Calculations on one impact of a neutral 25 eV Ar atom on free sheet of graphene (incident along the normal, on a line that passes 0.76 Å from C at the top and 0.86 Å from C at the top, slab at 0 K, depths below the host's highest atom, negative above it) with r2SCAN molecular dynamics (remark: one trajectory, not a mean) yield a depth z of the projectile 1.2 fs into the simulation of -3.32 angstrom, a depth z of the projectile 7.1 fs into the simulation of -2.67 angstrom, a depth z of the projectile 13.1 fs into the simulation of -2.02 angstrom, a depth z of the projectile 20 fs into the simulation of -1.39 angstrom, a depth z of the projectile 23.6 fs into the simulation of -1.15 angstrom and a depth z of the projectile 46.2 fs into the simulation of -0.90 angstrom. With r2SCAN molecular dynamics, we obtain for one impact of a neutral 50 eV Ar atom on amorphous SiO2 with 2.1 OSiMe3 and 2.1 OH groups per nm² (incident along the normal, on a line that passes 1.65 Å from H 1.5 Å above the top and 0.92 Å from O 1.2 Å below the top, slab at 0 K, depths below the host's highest atom, negative above it) (remark: the slab is thin for this impact; one trajectory, not a mean; a learned potential made the glass) a depth z of the projectile 0.8 fs into the simulation of -3.97 angstrom, a depth z of the projectile 5 fs into the simulation of -3.32 angstrom, a depth z of the projectile 9.2 fs into the simulation of -2.67 angstrom, a depth z of the projectile 13.4 fs into the simulation of -2.02 angstrom, a depth z of the projectile 17.6 fs into the simulation of -1.38 angstrom and a depth z of the projectile 21.9 fs into the simulation of -0.73 angstrom. With r2SCAN molecular dynamics, we obtain for one impact of a neutral 50 eV Ar atom on bare W(110) (incident at 55° from the normal, on a line that passes 1.26 Å from W at the top and 1.01 Å from W at the top, slab at 0 K, depths below the host's highest atom, negative above it) (remark: one trajectory, not a mean) a depth z of the projectile 26.1 fs into the simulation of -1.87 angstrom, a depth z of the projectile 30.4 fs into the simulation of -1.53 angstrom, a depth z of the projectile 40.1 fs into the simulation of -1.17 angstrom, a depth z of the projectile 46.3 fs into the simulation of -1.30 angstrom, a depth z of the projectile 50.8 fs into the simulation of -1.63 angstrom and a depth z of the projectile 65.3 fs into the simulation of -3.21 angstrom.